[r²SCAN on r²SCAN+rVV10 geometries] hydroxylated α-Al2O3(0001), with 15.3 bridging OH per nm², Fe atom (in C4FeO4; bonded to 4 C, and to O of the surface) of the adsorbed product of the step Fe(CO)5 → Fe(CO)4* + CO, coverage 0.73 per nm² (remark: the product may have lower forms): ground-state q_Bader(Fe) = 0.81 e